According to vdW-DF2, a Ge-for-Si substitution in SrPdAuSi2 (I-4m2, no. 119) (on 1 of 10 sublattice sites) has a density of states N(E) averaged over approximately EF ± 0.4 eV of 0.468 states/eV per atom. At the PBEsol level, a vanadium-for-Ti substitution in Nb3TiC2Ge2 (P3m1, no. 156) (on 1 of 4 sublattice sites) shows a density of states N(E) averaged over approximately EF ± 0.4 eV of 0.471 states/eV per atom.